Simulation summary

With DFT (r2SCAN), we obtain for ZrAu5Sb (P4/mmm, #123) (constrained to the ZrPt5Sb lattice) a density of states within about 0.2 eV of the Fermi level of 0.459 states/eV per atom.
With DFT-PBEsol, we obtain for TlPd5As (P4/mmm, #123) a density of states within about 0.2 eV of the Fermi level of 0.151 states/eV per atom.
With hybrid DFT (HSE06), we obtain for VNbSiGe (Pmm2, #25) a density of states within about 0.2 eV of the Fermi level of 0.384 states/eV per atom, a mean Fermi velocity of 5.464 10⁵ m/s, a shear modulus (Hill average) of 68.96 GPa, a Young's modulus (Hill average) of 182.8 GPa, a Poisson's ratio (Hill average) of 0.326 and a longitudinal speed of sound in a polycrystal of 6.265 km/s.
Calculations on Pd3Zn (Pm-3m) (-1.5% biaxial strain in the (001) plane) with r2SCAN+rVV10 yield a density of states within about 0.2 eV of the Fermi level of 0.982 states/eV per atom and a mean Fermi velocity of 3.683 10⁵ m/s.
Measurements on MnAl (τ, P4/mmm) find an ordered moment of 1.94 μB (for Mn). With DFT-PBEsol, we obtain for MnAl (Pm-3m) a density of states within about 0.2 eV of the Fermi level of 1.053 states/eV per atom, a mean Fermi velocity of 2.647 10⁵ m/s, a spin polarisation near the Fermi level of -83.28 % and a largest spin moment on one atom of 1.849 μB.
Calculations on PtSi4C4Sn (P3m1) (+0.5% biaxial strain in the (11-20) plane) with HSE12s+SOC yield a density of states within about 0.2 eV of the Fermi level of 0.138 states/eV per atom, an energy relative to the unstrained cell of 0.846 meV/atom and a mean in-plane stress, positive in tension of 2.042 GPa.
With DFT-PBEsol, we obtain for MnFeAl2 (P4/mmm, #123) (+2% (100) biaxial strain, out-of-plane dimension fixed) a density of states within about 0.2 eV of the Fermi level of 0.836 states/eV per atom, a mean Fermi velocity of 2.471 10⁵ m/s, a spin polarisation near the Fermi level of -56.34 %, a largest spin moment on one atom of 2.294 μB, an energy relative to the unstrained cell of 11.02 meV/atom and a mean in-plane stress, positive in tension of 6.887 GPa.
Calculations on MgScCu2 (Fm-3m, #225) with DFT (r2SCAN) yield a density of states within about 0.2 eV of the Fermi level of 0.624 states/eV per atom, a mean Fermi velocity of 5.386 10⁵ m/s, a shear modulus (Hill average) of 41.93 GPa, a Young's modulus (Hill average) of 108.5 GPa, an elastic constant C11 of 124.5 GPa and an elastic constant C12 of 69.82 GPa.
Calculations on LaHfAs (P4/nmm, #129) with optB88-vdW yield a density of states within about 0.2 eV of the Fermi level of 0.753 states/eV per atom.
With rSCAN, we obtain for ZrNi2Si2 (I4/mmm) (at 7.5 GPa) a density of states within about 0.2 eV of the Fermi level of 0.540 states/eV per atom.
With vdW-DF-cx, we obtain for Al4NAs3 (Amm2, #38) (remark: doubtful: the average over energy may be far from the value at the Fermi level itself, and can even change the other way) a density of states within about 0.2 eV of the Fermi level of 0.112 states/eV per atom.
With DFT-PBEsol, we obtain for fluorite-type CoSi2 (Fm-3m) a density of states within about 0.2 eV of the Fermi level of 0.343 states/eV per atom and a mean Fermi velocity of 7.513 10⁵ m/s.